{"formula": "HgBr2", "sg": "P-3m1, no. 164", "case": "neutral V_{Br}, 27-atom host supercell", "xc": "r2SCAN+D3(BJ)", "mean outward shift of the defect site's first shell of neighbours [Å]": 0.149, "largest shift of a host atom [Å]": 0.149}
{"formula": "TaRu2Rh", "sg": "P4/mmm, no. 123", "case": "neutral Ru_{Rh}, 32-atom host supercell", "xc": "DFT (r2SCAN)", "mean outward shift of the defect site's first shell of neighbours [Å]": -0.002, "largest shift of a host atom [Å]": 0.006}
{"formula": "Zr2Ti3Al", "sg": "P-62c, no. 190", "case": "neutral Ti_{Zr}, 36-atom host supercell", "xc": "DFT (r2SCAN)", "mean outward shift of the defect site's first shell of neighbours [Å]": -0.038, "largest shift of a host atom [Å]": 0.073}
{"formula": "Ti3Ru4Al", "sg": "Pmmm, no. 47", "case": "neutral Ru_{Al}, 32-atom host supercell", "xc": "DFT (r2SCAN)", "mean outward shift of the defect site's first shell of neighbours [Å]": 0.005, "largest shift of a host atom [Å]": 0.026}
{"formula": "Ga4Al4P7As", "sg": "R3m, no. 160", "case": "neutral V_{Ga} (site 1 of 4), 48-atom host supercell", "xc": "DFT (r2SCAN)", "mean outward shift of the defect site's first shell of neighbours [Å]": -0.125, "largest shift of a host atom [Å]": 0.146}
{"formula": "Hf5MnSb2", "sg": "C2/c", "case": "neutral Mn vacancy, 32-atom cell", "xc": "DFT (PBEsol)", "mean outward shift of the defect site's first shell of neighbours [Å]": -0.025, "largest shift of a host atom [Å]": 0.091}
{"formula": "Co3Sn2", "sg": "R-3m, no. 166", "case": "neutral Co_{Sn} (6-fold site), 30-atom host supercell", "xc": "DFT (r2SCAN)", "mean outward shift of the defect site's first shell of neighbours [Å]": -0.035, "largest shift of a host atom [Å]": 0.197}
{"formula": "In4AsSb3", "sg": "I-42m", "case": "neutral In vacancy, 32-atom cell", "xc": "DFT (r2SCAN)", "mean outward shift of the defect site's first shell of neighbours [Å]": -0.294, "largest shift of a host atom [Å]": 0.345}